DFT results

formula & symmetry & system & functional & remark & result \\
\hline
orthorhombic Co6NiTi5(001) surface & Immm, orthorhombic & film thickness 17.8 Å & r²SCAN & - & avg. NN distance r_NN 2.426 Å; slab thickness between the outermost nuclei 16.35 Å; closest atom–atom distance 2.292 Å \\
cubic ErInPd2(110) surface & Fm-3m, cubic & film thickness 4.7 Å & PBEsol & - & avg. NN distance r_NN 2.755 Å; slab thickness between the outermost nuclei 2.885 Å; closest atom–atom distance 2.750 Å \\
orthorhombic Al2MgPdPt2Zr3(110) surface & Amm2, orthorhombic & film thickness 5.2 Å & r²SCAN & - & avg. NN distance r_NN 2.607 Å; slab thickness between the outermost nuclei 4.274 Å; closest atom–atom distance 2.517 Å \\
Ba2Mg6In & C2/m & (100) surface, 21.2 Å film & r²SCAN & - & avg. NN distance r_NN 3.102 Å; slab thickness between the outermost nuclei 19.59 Å; closest atom–atom distance 2.858 Å \\
orthorhombic Ag2In(010) surface & Pnma, orthorhombic & film thickness 4.2 Å & r²SCAN & - & avg. NN distance r_NN 2.864 Å; slab thickness between the outermost nuclei 3.155 Å; closest atom–atom distance 2.820 Å \\
tetragonal Cu4S4Zr(001) surface & I-42m, tetragonal & film thickness 5.3 Å & HSE06 & - & avg. NN distance r_NN 2.219 Å; slab thickness between the outermost nuclei 2.941 Å; closest atom–atom distance 2.112 Å \\
Cu3Au-type InPt3(111) surface & - & film thickness 11.5 Å & r²SCAN & - & avg. NN distance r_NN 2.796 Å; slab thickness between the outermost nuclei 9.552 Å; closest atom–atom distance 2.778 Å \\
rhombohedral PtRu(10-11) surface & R-3m, rhombohedral & film thickness 7.0 Å & r²SCAN & - & avg. NN distance r_NN 2.616 Å; slab thickness between the outermost nuclei 6.202 Å; closest atom–atom distance 2.537 Å \\
La4AuAg2Ga & R-3m & (10-10) surface, 6.1 Å film & r²SCAN & - & avg. NN distance r_NN 3.009 Å; slab thickness between the outermost nuclei 4.672 Å; closest atom–atom distance 2.878 Å \\
tetragonal Cr4Mo(110) surface & I4/m, tetragonal & film thickness 9.1 Å & r²SCAN & - & avg. NN distance r_NN 2.364 Å; slab thickness between the outermost nuclei 7.949 Å \\
monoclinic CuO8P2Sr2(001) surface & C2/m, monoclinic & film thickness 12.6 Å & HSE06 & not the ground state & avg. NN distance r_NN 1.706 Å; slab thickness between the outermost nuclei 10.82 Å; closest atom–atom distance 1.505 Å \\
Al5CuRu4 & - & thin film exposing the (110) face, ~9 Å thick ({310} of the parent cubic lattice), outermost Ru replaced by Pt & PBEsol & - & avg. NN distance r_NN 2.504 Å; height difference Δz between the highest and lowest atoms 8.180 Å; distance from a substituent to the closest unsubstituted atom of the slab 2.510 Å \\
BaO3 & Aea2 & (010) surface, 10.7 Å film & HSE06 & - & avg. NN distance r_NN 1.734 Å; slab thickness between the outermost nuclei 8.788 Å; closest atom–atom distance 1.420 Å \\
tetragonal AuNb5Pd4(110) surface & P4/mmm, tetragonal & film thickness 7.9 Å & r²SCAN & - & avg. NN distance r_NN 2.741 Å; slab thickness between the outermost nuclei 6.061 Å; closest atom–atom distance 2.725 Å \\
cubic CoGeMnTi(110) surface & F-43m, cubic & film thickness 4.1 Å & PBEsol & - & avg. NN distance r_NN 2.389 Å; slab thickness between the outermost nuclei 2.271 Å; closest atom–atom distance 2.373 Å \\
rhombohedral Ag6Au8Pt(0001) surface & R-3, rhombohedral & film thickness 11.6 Å & r²SCAN & - & avg. NN distance r_NN 2.740 Å; slab thickness between the outermost nuclei 9.881 Å; closest atom–atom distance 2.706 Å \\
monoclinic Cu2S4Tl2Zr(010) surface & C2/m, monoclinic & film thickness 7.4 Å & HSE06 & - & avg. NN distance r_NN 2.461 Å; slab thickness between the outermost nuclei 6.607 Å; closest atom–atom distance 2.239 Å \\
Co2SnGe & P21/c & (001) surface, 13.4 Å film & PBEsol & - & avg. NN distance r_NN 2.369 Å; slab thickness between the outermost nuclei 13.25 Å; closest atom–atom distance 2.290 Å \\
monoclinic Se2Te2TiZr & Pm, monoclinic & freestanding sheet, 1 ML & r2SCAN+D3(BJ) & - & avg. NN distance r_NN 2.663 Å; height difference Δz between the highest and lowest atoms 3.712 Å; a-axis lattice constant 3.761 Å; unit-cell parameter b 13.08 Å \\
orthorhombic ClScSe & Pmmn, orthorhombic & freestanding sheet, 3-layer-thick film & HSE06+D3 & - & avg. NN distance r_NN 2.566 Å; height difference Δz between the highest and lowest atoms 20.76 Å; average spacing between adjacent layers 7.631 Å \\
Hf4RhPd & Cmmm & (100) surface, 9.2 Å film & r²SCAN & - & avg. NN distance r_NN 2.731 Å; slab thickness between the outermost nuclei 6.889 Å; closest atom–atom distance 2.654 Å \\
orthorhombic GeMoZr(100) surface & Pnma, orthorhombic & film thickness 10.5 Å & r²SCAN & - & avg. NN distance r_NN 2.617 Å; slab thickness between the outermost nuclei 9.354 Å; closest atom–atom distance 2.472 Å \\
MnCoPt2Ni2 & P2/m & (001) surface, 6.3 Å film & r²SCAN & - & avg. NN distance r_NN 2.558 Å; slab thickness between the outermost nuclei 4.179 Å; closest atom–atom distance 2.547 Å \\
SrCo4Ge6 & I-42m & (001) surface, 8.5 Å film & r²SCAN & - & avg. NN distance r_NN 2.387 Å; slab thickness between the outermost nuclei 8.002 Å; closest atom–atom distance 2.242 Å \\